First-principles data

Sn₂InCuCo₃Nb₃ (space group Imm2, no. 44), (100) surface plane, treated as non-magnetic by r2SCAN -> surface formation energy 2.04 J m⁻²
CoMgS₂ (space group I4̄2d, no. 122) by r2SCAN -> ΔHf -1.03 eV atom⁻¹
PbO (lead monoxide) (space group R3̄, no. 148), (0001) surface plane by r2SCAN -> IP 4.99 eV
Ba2AgO3 (space group C2/m) by r²SCAN+rVV10 -> atomic volume 17.9 Å^3/atom
TaYN₂ (space group Pnma, no. 62) by r2SCAN -> ΔHf -1.63 eV atom⁻¹
Mg₁₉GeSe₆S₁₄ (space group I4/m, no. 87) by r²SCAN+rVV10 -> atomic volume 18.4 Å^3/atom
TiO₂ (titania) (space group Pm3̄m, no. 221) by r2SCAN -> ΔHf -3.25 eV atom⁻¹; vs experiment: TiO2 (phase not stated): formation enthalpy = -939.7 kJ/mol (298.15 K)
27H-silicon carbide (space group P3m1, no. 156) by HSE06 -> computed smallest direct band-gap energy Eg,dir 3.76 eV; vs experiment: SiC (3C, F-43m): smallest direct gap = 6.0 eV (298 K)
Ti2Al5Ge (space group Cmmm) by r2SCAN -> modulus of elasticity in shear 97 GPa, modulus of elasticity 229 GPa
ZnLi₂SiS₄ (space group Pc, no. 7) by G0W0 with spin-orbit coupling -> computed bandgap energy 5.52 eV; vs experiment: ZnLi2SiS4 (orthorhombic): band gap = 3.9 eV
LiGdHg4Cd6Te6Se6 (space group P1) by r²SCAN+rVV10 -> ΔHf -0.59 eV atom⁻¹
ReScMgN₄ (space group R3, no. 146), gallium-for-magnesium substitution (Ga_Mg) by the study of a defect in HSE06 (with r²SCAN's lattice and size correction) -> acceptor transition level of the defect above the valence band maximum (HSE06) 3.21 eV, depth of the deepest CTL from the closest band edge (HSE06 hybrid functional) 0.64 eV, HSE06 gallium donor ionization energy 0.64 eV
Al₇ScO₁₂ (space group R3̄, no. 148), (0001) surface plane by r2SCAN -> surface formation energy 1.72 J m⁻²
In₁₀MgSe₁₀S₆ (space group C2/m, no. 12) by r²SCAN+rVV10 -> total magnetic moment per atom 0.00 μ_B/atom
BaVO₆P (space group P2₁/c, no. 14) by r2SCAN -> crystallographic density Dx 4.21 g/cm3, signed distance to the hull of all other phases (positive above) -10 meV per atom, E_coh 5.84 eV atom⁻¹
RhCo₂ (space group C2/m, no. 12) by r2SCAN -> ΔHf -0.01 eV atom⁻¹